First-principles data

layered hexagonal (held flat) GaN with Li on 2.08% of the cation sites and Hf on 4.17% of the cation sites, stress-free, one quasi-random Ga45Hf2LiN48 cell by r2SCAN+rVV10 (remark: not checked against measurements) → energy relative to the wurtzite phase 414.1 meV per formula unit
the gas-phase protolysis Ir(OH)2F4 + H2O → Ir(OH)3F3 + HF by transition-state theory with Eckart tunneling on CCSD(T)//ωB97X-D3(BJ) (remark: the same calculation in ωB97M-V missed its lab check on rates; strong spin-orbit coupling is left out; its basis overbinds saddles with such heavy atoms, so the barrier is probably too low) → log10 of the rate constant in cm³ molecule⁻¹ s⁻¹ (100 °C, high-pressure limit) -35.3, log10 of the rate constant in cm³ molecule⁻¹ s⁻¹ (200 °C, high-pressure limit) -30.5, log10 of the rate constant in cm³ molecule⁻¹ s⁻¹ (300 °C, high-pressure limit) -27.3, log10 of the rate constant in cm³ molecule⁻¹ s⁻¹ (400 °C, high-pressure limit) -25.1
SiO2 [P41212], α-cristobalite structure, in shear on (010) along [100], other stresses relaxed by DFT (r2SCAN) → strain energy (at 1.4% shear strain) 0.2 meV/atom, strain energy (at 3.5% shear strain) 1.5 meV/atom, strain energy (at 7% shear strain) 6.0 meV/atom, strain energy (at 10.5% shear strain) 13.5 meV/atom, strain energy (at 14% shear strain) 23.9 meV/atom, strain energy (at 17.5% shear strain) 37.2 meV/atom
half a monolayer of O in threefold-hollow sites on Mo(110), 2×1, band of the symmetric N-H stretch of weakly hydrogen-bonded NH2 bonded to two Mo (one mode per cell) at the reacting site after the step NH3 → NH2* + H* (NH3 dissociates at a bond to H), cell area 1.1 nm² by rev-vdW-DF2 (remark: such values missed their lab check in r2SCAN+rVV10; the product may have lower forms) → harmonic wavenumber 3271 cm-1
RhSi [P213], B20 structure, in tension along [110], other stresses relaxed by DFT (r2SCAN) → transverse strain (perpendicular to the load and to [001], at 1% tensile strain) -0.3 %, transverse strain (perpendicular to the load and to [001], at 2.5% tensile strain) -0.6 %, transverse strain (perpendicular to the load and to [001], at 5% tensile strain) -1.2 %, transverse strain (perpendicular to the load and to [001], at 7.5% tensile strain) -1.7 %, transverse strain (perpendicular to the load and to [001], at 10% tensile strain) -2.3 %, transverse strain (perpendicular to the load and to [001], at 10.8% tensile strain) -2.5 %
fluorinated anatase TiO₂(001) (F_term = 4.7 nm⁻²), etch step *TiF + HF(g) → *TiF-F + H (on 1 O) (HF splitting its H-F bond), 1.28 nm² surface cell by r2SCAN+rVV10 (remark: not checked against measurements) → adsorption energy before reaction (negative if bound) -0.66 eV, reaction energy (from the separated reactants to the product) -1.06 eV
F_O defect in a-In-Ga-Zn-O with a cation ratio of In:Ga:Zn = 10:1:1, original O-site coordination: 1 Zn + 3 In at 2.03, 2.13, 2.16 and 2.37 Å, respectively by HISS (remark: a learned potential made the glass; not checked against measurements; one site in one model; includes a lasting rearrangement of the glass) → Fermi level, counted upwards from the conduction band minimum, at which the ion takes two electrons and parts into a neutral O vacancy and a distant ion (charge +1) 0.31 eV
hexagonal La₂O₃ [P-3m1], (Oᵢ–Zr_La) defect complex, charge 0, spin 1/2, about Cs symmetry, nucleus: La with 7 O at 2.33 to 2.91 Å, 5.29 Å from the atom with the most spin by hybrid DFT (HSE06) (remark: this charge is never the stable one; the isotropic part lacks core polarization) → isotropic ¹³⁹La hyperfine coupling a -5.72 MHz, axial ¹³⁹La hyperfine coupling b (A∥ = a + 2b) 0.43 MHz